DFT results

Rb2SI4 (I4/mmm) | AM05 | lowest zone-center optical phonon frequency (negative if imaginary): 22.71 cm⁻¹
La-Pt-Ni-Pd compound La2Pt8NiPd (P6/mmm), +1% biaxial strain in the (10-10) plane | HSEsol | computed band gap: 0.00 eV
copper indium silicide Cu2In3Si2 (C2/m) | PBEsol (remark: doubtful) | D(E) averaged from about 0.2 eV below to about 0.2 eV above E_F: 0.354 states/eV per atom
Ta-Rh-Al compound TaRh2Al5 (Cm) | r2SCAN+SOC (remark: doubtful: it includes the strain energy of another functional's geometry) | heat of formation: -0.52 eV atom⁻¹
cesium potassium chloride CsK2Cl3 (P-3m1) | PET-MAD-S 1.6+D3(BJ) (machine-learned potential) | heat of formation: -2.31 eV atom⁻¹
Ba-Ir-Pb compound BaIrPb (P4/nmm) | PBEsol | D(E) averaged from about 0.2 eV below to about 0.2 eV above E_F: 0.728 states/eV per atom
zirconium indium telluride Zr2InTe4 (P2/m) | PBEsol (remark: without LO-TO splitting) | highest phonon wavenumber at q = 0 (without LO–TO splitting): 229 cm⁻¹
Li2HgGeS2Se2 (Fmm2) | GLLB-SC (remark: doubtful) | hole effective mass (harmonic mean over directions): 1.136 m0